First-principles data

S1 Se1 Ti1, 2D form; PBEsol (remark: doubtful); EA: 5.81 eV
indium gallium telluride In5GaTe6, 2D form; PBE; EA: 3.83 eV
Ga2AlP3 (Imm2), (010) surface, 11.7 Å film; LDA; EA: 4.56 eV
GaTe (R3m), sheet, 2 layers; rSCAN; EA: 3.92 eV
magnesium zinc oxide MgZnO2 (P4/mmm), (110) facet, slab thickness = 12.6 Å; LDA; EA: 3.32 eV
aluminum gallium oxide AlGaO3 (R3c), (11-20) facet, slab thickness = 9.7 Å; LDA; EA: 4.99 eV
wurtzite SiC(10-10) surface, hydrogen-terminated film, 13.3 Å thick; PBE0@PBE; EA: 1.69 eV
Al1 Ga1 P1 Sb1(11-20) surface (R3m), slab thickness = 6.2 Å; HSE06@PBE; EA: 4.65 eV
In2GaP2As (Imm2), (010) surface, 18.4 Å film; PBE; EA: 4.12 eV
Ge1 O4 Ti1(001) surface (P-421m), slab thickness = 17.6 Å; r2SCAN; EA: 4.03 eV
WMoTe4 (C2/m), sheet, 1 layer; PBEsol; EA: 3.66 eV
Al1 As1 Ga1 Sb1(010) surface (Cm), slab thickness = 8.4 Å; PBE; EA: 3.92 eV
Pb3 S2 Se1(110) surface (I4/mmm), slab thickness = 6.0 Å; PBEsol; EA: 3.01 eV
Cu2GaAlO4 (P-3m1), (10-10) surface, 10.1 Å film; PBEsol; EA: 4.07 eV
indium telluride InTe (P-6m2), 2D form, N = 2 layers; PBEsol; EA: 4.18 eV
vacancy-ordered double perovskite Cs2TeCl6 (Fm-3m), (111) surface, 18.1 Å film; r2SCAN; EA: 3.28 eV
zinc lead oxide ZnPbO2, 2D form; AM05 (remark: doubtful); EA: 1.40 eV
gallium aluminum nitride GaAlN2 (R3m), (11-20) facet, slab thickness = 9.4 Å; r2SCAN; EA: 3.36 eV
Rb-Sn compound RbSn3 (P63/mmc), (0001) facet, slab thickness = 5.4 Å; PBEsol; EA: 2.96 eV
Ag1 F2 H1(10-10) surface (R-3m), slab thickness = 8.9 Å; PBE+D4; EA: 5.50 eV
cadmium chloride CdCl2 (P-4m2), 2D form, N = 2 layers; PBE+D3(BJ); EA: 4.52 eV
WZ GaAs(10-10) surface, slab thickness = 17.5 Å; PBE; EA: 4.25 eV; vs observed: GaAs (cubic, F-43m): electron affinity = 4.07 eV
potassium gold sulfide KAuS (Cmcm), (100) facet, slab thickness = 15.7 Å; HSE06@PBE; EA: 2.08 eV
Ge1 O3 Pt1(010) surface (Cc), slab thickness = 17.6 Å; r2SCAN; EA: 5.28 eV